DFT results

We ran transition-state theory on RPBE with r2SCAN+rVV10's prefactor on an isolated Cu adatom on Ta(110) whose top layer contains Bi at a fraction of 1/4 (remark: not checked against measurements; the adatom is metastable, as it's lower once it enters or rearranges the surface; probably depends on the cell's size; the added element's arrangement is assumed) and found that its k_hop per path along the easiest direction (T = 25 °C) is 3.9 s⁻¹, its k_hop per path along the easiest direction (T = 100 °C) is 990 s⁻¹, its k_hop per path along the easiest direction (T = 250 °C) is 530000 s⁻¹ and its k_hop per path along the easiest direction (T = 400 °C) is 1.7e+07 s⁻¹.